Computed values

| formula | system | theory | remark | result |
|---|---|---|---|---|
| Si-terminated TiSi(210) (lattice constants b < c < a) with adsorbed SiClCH₃ | - | optB88-vdW//rev-vdW-DF2 | the same calculation in rev-vdW-DF2 missed its lab check | formation energy with CH₄(g), SiH₄(g), HCl(g) and H₂(g) as reference species -1.46 eV |
| adsorbed CH₂C(N)NH on Ni/Si-terminated NiSi(111) | - | RPBE//rev-vdW-DF2 | the same calculation in rev-vdW-DF2 missed its lab check | formation energy (gas-phase references: CH₄, NH₃, H₂) 2.88 eV |
| amorphous indium gallium zinc oxide (In:Ga:Zn = 2:1:1 in atomic ratio) with interstitial oxygen | at a site where it rests at charge 0 as a peroxide ion, with O bonded to Zn at 2.06 Å, In at 2.18 Å, In at 2.40 Å, and O bonded to In at 2.16 Å, In at 2.19 Å, Zn at 2.28 Å, Fermi level at the conduction band minimum, against ½O2 | HSE06 | a learned potential made the glass; not checked against measurements, and a related check on crystals missed; one site in one model | formation energy at charge 0 1.00 eV; formation energy at charge -2 -0.60 eV |
| extra hydrogen atom in an interstitial position near the (001) Si/SiO₂ boundary (atomistic model 2) | 0.4 Å into the Si from interface 2, bonded to 2 Si at charge +1, bonded to 1 Si at charge -1, Fermi level at the VBM of Si, against H2 molecules | HSE06 | one site in one model; its depth differs with its charge; not checked against measurements | formation energy of the defect with charge q = +1 0.30 eV |